Within HSE06 (relaxed in HSE06), oxygen interstitial (O_i) in amorphous In-Ga oxide with In:Ga = 1:2 (at a site where it rests at charge 0 as a peroxide ion, with O bonded to Ga at 1.82 Å, and O bonded to Ga at 1.81 Å, Ga at 2.22 Å, Fermi level at the conduction band minimum, against ½O2) (remark: a learned potential made the glass; not checked against measurements, and a related check on crystals missed; one site in one model; includes a lasting rearrangement of the glass) is found to have a formation energy (charge -2) of -1.82 eV. Within RPBE//rev-vdW-DF2, cyclo[C(C(CH$_3$)$_2$)CHCHC(CH$_3$)CHCH](ads) on Ru(0001) (remark: the same calculation in rev-vdW-DF2 missed its lab check) is found to have a formation energy (against CH4(g) and H2(g)) of 9.96 eV. Within optB88-vdW//rev-vdW-DF2, CCHC adsorbed on the Si-terminated TiSi(210) surface (b < c < a) (remark: the same calculation in rev-vdW-DF2 missed its lab check) is found to have a formation energy (against CH4(g) and H2(g)) of 4.10 eV. AlBrCl on Al-terminated γ-TiAl(110) was studied in r²SCAN+rVV10//rev-vdW-DF2 (remark: the same calculation in rev-vdW-DF2 missed its lab check; the slab's lower magnetic state isn't used), where its formation energy (against Al(s), HBr(g), HCl(g) and H2(g)) equals -3.76 eV. Mo(N(CH3)2)3(NH3) adsorbed on Mo/N-terminated β-Mo2N(001) was studied in RPBE//rev-vdW-DF2 (remark: the same calculation in rev-vdW-DF2 missed its lab check), where its formation energy (against Mo(s), CH4(g), NH3(g) and H2(g)) equals 7.40 eV. Within r²SCAN+rVV10//rev-vdW-DF2, SiHOH adsorbed on Si-terminated Mo5Si3(110) (remark: the same calculation in rev-vdW-DF2 missed its lab check) is found to have a formation energy (against H2O(g), SiH4(g) and H2(g)) of -1.66 eV. Within HSE06, an O vacancy near the interface of amorphous SiO2 on amorphous InGaZnO4 (4.2 Å into the amorphous InGaZnO4 from interface 1, at a site bonded to 1 Ga + 2 In, Fermi level at the VBM of amorphous InGaZnO4, against O2 molecules) (remark: one site in one model; not checked against measurements) is found to have a formation energy (charge +1) of 1.05 eV. Within r2SCAN, near-interface oxygen vacancy in a-HfO$_2$/a-InGa$_3$Zn$_2$O$_8$ (6.3 Å deep in a-InGa$_3$Zn$_2$O$_8$ from interface 2, bonded to 3 Ga and 1 Zn, for E$_F$ at the valence band edge of a-InGa$_3$Zn$_2$O$_8$ and O$_2$ molecules as the reservoir) (remark: one site in one model; not checked against measurements) is found to have a formation energy (charge +1) of 3.08 eV and a formation energy (charge 0) of 3.90 eV. Within rev-vdW-DF2, cyclo-[C(CH$_2$CH$_3$)CH$_2$CH$_2$CHCH] on Al-terminated RuAl(100) (remark: this method missed its lab check) is found to have a formation energy (against CH4(g) and H2(g)) of 5.25 eV. Within HISS, a single N-for-O substitution in an amorphous InGaZnO$_4$ model obtained by cooling at 3 K ps⁻¹ (O site with d(O–Ga) = 1.85 Å, d(O–Zn) = 1.96 Å and d(O–In) = 2.16, 2.38 Å in the defect-free cell, ε$_F$ at CBM, μ = ½E(N$_2$) and ½E(O$_2$)) (remark: a learned potential made the glass; not checked against measurements, and a related check on crystals missed; one site in one model) is found to have a formation energy (charge +1) of 6.50 eV and a formation energy (charge -1) of 3.10 eV. Within r2SCAN, near-interfacial H_i defect in an a-HfO$_2$/a-In$_2$O$_3$ stack (3.0 Å from interface 2 in a-HfO$_2$, bonded to 1 O for q = +1 and to 3 Hf for q = -1, E$_F$ at the VBM of a-In$_2$O$_3$, relative to H$_2$ molecules) (remark: one site in one model; not checked against measurements) is found to have a formation energy (charge +1) of -1.97 eV. single-atom O adsorbate on the Ni(111) facet was studied in optB88-vdW//rev-vdW-DF2 (remark: the same calculation in rev-vdW-DF2 missed its lab check), where its formation energy (against H2O(g) and H2(g)) equals -0.11 eV. Within optB88-vdW//rev-vdW-DF2, Al(CH$_3$)$_2$Cl$_2$ adsorbed on IrAl(110) exposing both Al and Ir atoms (remark: the same calculation in rev-vdW-DF2 missed its lab check; some starts fell apart, so it may be short-lived) is found to have a formation energy (against Al(s), CH4(g), HCl(g) and H2(g)) of -2.39 eV. C adatom on Rh(111) precovered with 3.0 I atoms per nm² (in-plane cell area 1.01 nm²) was studied in r²SCAN+rVV10//rev-vdW-DF2 (remark: the same calculation in rev-vdW-DF2 missed its lab check on clean surfaces; the slab's lower magnetic state isn't used), where its formation energy (against CH4(g) and H2(g)) equals 1.52 eV and its change in adsorption energy from the clean surface (positive if weaker) equals 0.12 eV. Within DD-PBE0, F on O's site in amorphous In-Ga-Zn oxide (In:Ga:Zn = 1:1:2) (at an O site originally bonded to Zn at 1.97 Å, Zn at 2.07 Å, In at 2.13 Å, In at 2.29 Å, Fermi level at the conduction band minimum, against ½F2 and ½O2) (remark: a learned potential made the glass; not checked against measurements; one site in one model; the ion has left its site, so it's more like an interstitial near a neutral vacancy; includes a lasting rearrangement of the glass) is found to have a formation energy (charge -1) of 0.27 eV. Co(CH3CH(CH2)NC(CH3)NCH(CH3)CH3) adsorbed on Co(0001) was studied in RPBE//rev-vdW-DF2 (remark: the same calculation in rev-vdW-DF2 missed its lab check), where its formation energy (against Co(s), CH4(g), NH3(g) and H2(g)) equals 10.43 eV.